At the PBEsol level, Zn2Ge2P3Sb (C2) (remark: doubtful) shows a conduction-band effective mass of 0.09 m_0.
At the HSE06 level, Ag2SbAlS4 (I-4) shows a conduction-band effective mass of 0.74 m_0.
According to PBEsol, K3Nb2BiO9 (P-3m1) has a conduction-band effective mass of 0.37 m_0.
According to SCAN+rVV10, ZrAuGa (F-43m) has a conduction-band effective mass of 0.50 m_0.
At the mBJ level, ordered In0.25Ga0.75Sb (Pmm2) shows a conduction-band effective mass of 0.04 m_0.
According to optB86b-vdW, Cs6Te2SeS (P3) (remark: doubtful) has a conduction-band effective mass of 0.65 m_0.
At the PBEsol level, Al6Si5 (R-3c) shows a conduction-band effective mass of 0.25 m_0.
According to r2SCAN, Sc4Ga3N7 (R-3m) has a conduction-band effective mass of 0.35 m_0.